- Ta2WMoSe8 in P3m1, +3% biaxial strain in the (0001) plane: PBE+D3(BJ) (remark: doubtful) DOS within ~0.4 eV of EF 0.355 states/eV per atom
- Sc2Ru2GeSi in Pmn21, on the lattice of Y2Ru2GeSi: PBE DOS within ~0.4 eV of EF 0.743 states/eV per atom
- Co5Pd in Amm2: PBEsol DOS within ~0.4 eV of EF 0.947 states/eV per atom, spin polarisation of the electronic states near the Fermi level -61.31 %, maximum local spin moment 1.729 μ_B
- tetragonal Cr2 O6 Rb1 Y1 in No. 123, ferromagnetically ordered: PBE DOS within ~0.4 eV of EF 0.381 states/eV per atom, spin polarisation of the electronic states near the Fermi level 97.98 %, maximum local spin moment 1.604 μ_B
- rhombohedral Mn1 Ni1 S1 Se1 in No. 160: PBE+rVV10L DOS within ~0.4 eV of EF 0.593 states/eV per atom, maximum local spin moment 3.384 μ_B
- hexagonal Fe3 Ga1 Zr2 in No. 194: revTPSS DOS within ~0.4 eV of EF 0.693 states/eV per atom, spin polarisation of the electronic states near the Fermi level -1.34 %, maximum local spin moment 1.671 μ_B
- Fe7Co4Ni3 in P4mm, +1.5% shear strain between [110] and [001]: PBEsol DOS within ~0.4 eV of EF 1.059 states/eV per atom, spin polarisation of the electronic states near the Fermi level -68.05 %, maximum local spin moment 2.705 μ_B, strain energy per atom 0.953 meV/atom, shear component of the stress tensor 1.835 GPa
- monoclinic Si8 Ta1 Ti3 in No. 8: AM05 DOS within ~0.4 eV of EF 0.333 states/eV per atom
- GeSi7C7Sn in P3m1: PBEsol DOS within ~0.4 eV of EF 0.137 states/eV per atom
- monoclinic Ni5 Pd3 Si8 in No. 8: PBEsol DOS within ~0.4 eV of EF 0.297 states/eV per atom
- GaB7N4Sb4 in Pmm2: LDA DOS within ~0.4 eV of EF 0.282 states/eV per atom
- orthorhombic Se8 Ti2 V1 W1 in No. 35: LDA DOS within ~0.4 eV of EF 0.654 states/eV per atom, spin polarisation of the electronic states near the Fermi level 2.94 %, maximum local spin moment 0.196 μ_B
- orthorhombic Ge1 In1 Sr1 in No. 62, uniaxially strained by +2% along [100]: revPBE DOS within ~0.4 eV of EF 0.346 states/eV per atom
- cubic C12 Zr1 in No. 225, constrained to the ZrB12 lattice: RPBE DOS within ~0.4 eV of EF 0.483 states/eV per atom
- Co5Pt3Pd2 in P2/m, no spin: PBE DOS within ~0.4 eV of EF 2.148 states/eV per atom
- ZrTa3C4 in C2/m, +1% biaxial strain in the (001) plane: PBEsol DOS within ~0.4 eV of EF 0.295 states/eV per atom, strain energy per atom 4.823 meV/atom, direction-averaged in-plane stress σip (positive for tension) 6.797 GPa